Calculated properties

## ordered Hf0.5Ti1.5P (I4mm)
MACE-MPA-0 (machine-learned potential) results
shear modulus (VRH average): 83.50 GPa
E_Hill: 211.0 GPa
C11: 206.9 GPa
C12: 116.6 GPa
C13: 100.5 GPa
C33: 302.0 GPa

## Na2SrSiO4 (I-42m)
SevenNet-l3i5 (machine-learned potential) results
shear modulus (VRH average): 24.54 GPa
E_Hill: 65.73 GPa
C11: 142.1 GPa
C12: 4.62 GPa
C13: 52.95 GPa
C33: 108.8 GPa

## Au2ZnIn2Se4S (Cm)
r2SCAN results
remark: doubtful: this method may have relaxed the cell to another structure than the given one
shear modulus (VRH average): 13.31 GPa
E_Hill: 36.33 GPa

## LuInB2O6 (R-3)
PET-OMAD-S (machine-learned potential) results
shear modulus (VRH average): 55.78 GPa
E_Hill: 147.2 GPa
C11: 252.7 GPa
C12: 114.9 GPa
C13: 94.10 GPa
C33: 156.4 GPa